Calculated properties

- Si5C (space group P3m1), (11-20) slab, 3.6 Å film: PW91 calculated lowest direct bandgap 0.768 eV
- Si2CO2 (space group I-4m2): PBE+D3(BJ) static εr 6.8
- MgZnO2 (space group P3m1), (11-20) surface, 9.9 Å film: PBE surface energy σ 1.11 J m⁻²
- Zn6AsP2Br3 (space group P2): PBEsol average volume per atom 21.3 Å^3/atom
- SrYTiB2O7 (space group R3): PBEsol average volume per atom 16.7 Å^3/atom
- Hf2ZrCN2 (space group Pm): optB88-vdW DOS near EF (about ±0.4 eV) 0.267 states/eV per atom
- Na2Mg2SbP (space group Cm): PBEsol hole effective mass (harmonic mean over directions) 0.372 mₑ, Hill-averaged shear modulus GH 13.84 GPa, modulus of elasticity (Hill average) 34.45 GPa, highest zone-center phonon frequency of the computed cell 346.9 1/cm, formation energy referenced to the P63mc phases of NaMgP and NaMgSb 15.03 meV per atom, Poisson's ratio from the Hill-averaged bulk and shear moduli 0.245
- TaNbN (space group P4/nmm), (100) slab, 4.7 Å film: PBEsol average nearest-neighbor distance 2.063 Å, z_max − z_min of the slab's atomic positions 3.175 Å, shortest interatomic contact 1.991 Å
- CuAu-ordered GaAs0.5P0.5 (space group P-4m2): PET-MAD-S 1.6 (machine-learned potential) average volume per atom 21.5 Å^3/atom
- ZrSiO4 (space group I-4m2), (100) slab, 7.4 Å film: PBE ionization energy 5.78 eV
- WSeTe (space group P63mc), sheet, 3 layers: LDA (remark: doubtful) ionization energy 3.59 eV
- SnTiS4 (space group P-3m1), Ti-site In, 1 in 4: r²SCAN+D3(BJ) unit cell dimension a 3.603 Å, lattice parameter c 11.36 Å, mean dopant-site bond length (CN = 6) 2.592 Å, change in average atomic volume 0.786 %
- monoclinic GaAlO3 (space group C2/m), (001) surface, 5.5 Å film: PET-OMAD-S (machine-learned potential) surface energy σ 1.87 J m⁻²
- Mo2S3Se (space group Imm2), In substituting for Mo (next to 2 S and 4 Se), 1 in 8: PBEsol calculated energy of the lowest unoccupied state relative to the highest occupied state 0.000 eV
- Sn2GeSi (space group R3m): PET-OMat-S (machine-learned potential) formation energy from the elements 0.18 eV per atom
- HfTiVN3 (space group P3m1): PBEsol DOS near EF (about ±0.4 eV) 0.512 states/eV per atom
- rock-salt ZnO, (110) slab, 15.1 Å film: rev-vdW-DF2 electron affinity χ 5.36 eV; vs expt.: ZnO (wurtzite, P63mc): electron affinity = 4.35 eV
- WC-type NbN (space group P-6m2), N-site P, 1 in 18: r2SCAN DOS near EF (about ±0.4 eV) 0.112 states/eV per atom
- Fe4Pt3Pd (space group Cmmm), Ni substituting for Pt (next to 8 Fe, 2 Pd and 2 Pt), 8.33% Ni: PBE unit cell dimension a 5.424 Å, cell length b 10.84 Å, lattice parameter c 3.758 Å, mean dopant-site bond length (CN = 12) 2.651 Å, change in average atomic volume -1.049 %
- monoclinic InSe: SevenNet-l3i5+D3(BJ) (machine-learned potential) average volume per atom 26.3 Å^3/atom
- Bi2S3, S-site Sb (3-fold site) in a sheet, 1 in 18: PBEsol (remark: doubtful) ionization energy 5.53 eV
- CsYAg8 (space group C2/m): LDA (remark: doubtful) DOS near EF (about ±0.2 eV) 0.371 states/eV per atom
- Ta2TiMoS8 (space group Pmm2): optB88-vdW DOS near EF (about ±0.4 eV) 0.611 states/eV per atom
- LaCuSbO (space group P4/nmm), (100) slab, 4.1 Å film: PW91 surface energy σ 0.68 J m⁻²